DFT results

Q: What does rev-vdW-DF2 give for Hf3SSe3Te2 [#8]?
A: The volume is 26.3 Å3/atom.

Q: What does HSE give for ordered Hg0.5Zn0.5Se [#8] (-0.75% uniaxial deformation along [11-20])?
A: The d_max from Se to its first coordination shell is 2.646 Å and the average lateral strain is 0.242 %.

Task: estimate the SevenNet-0 (machine-learned potential) result for AgCu4NiSn2 [Pm] (-1% biaxial strain in the (010) plane).
Answer: E_strain 0.968 meV/atom and average in-plane stress (tensile positive) -1.037 GPa

Task: estimate the HSE result for Ag9Zn [Pmmm].
Answer: volume 17.4 Å3/atom

Task: estimate the GGA-PBEsol result for Rh6CuNiGa8 [I4/mmm].
Answer: volume 13.2 Å3/atom

Task: estimate the HSE result for GaNbZr [#139] (+3% uniaxial deformation along [110]).
Answer: density of states within about 0.2 eV of the Fermi energy 0.688 states/eV per atom

Task: estimate the GGA-PBEsol result for Cu2Ir3 [#166].
Answer: volume 13.2 Å3/atom

Q: What does r²SCAN give for SnGa2Cu2 [#164]?
A: The ΔEf is 0.08 eV per atom.